Computed values

## amorphous In-Zn oxide (In:Zn = 5:1), O atom (bonded to 4 In; 3.37 Å from the defect) at interstitial H (charge -1; as a hydroxyl; nearest metals Zn at 2.2 Å, In at 2.3 Å, In at 2.6 Å, In at 2.8 Å and In at 3.4 Å)
DFT (r2SCAN) results
remark: not checked against measurements; a learned potential made the glass; it may ionize in a larger cell; metals trap two of the electrons, and in HSE06 such forms are almost never as stable as charge +1; without the cell's charged background, about 0.2 eV higher per unit of positive charge; with the core hole its sign may differ
initial-state contribution to the O 1s binding energy shift from the average over O atoms in the defect-free film: -0.13 eV
O 1s binding energy shift in the initial-state approximation, relative to the same atom without the defect: -0.07 eV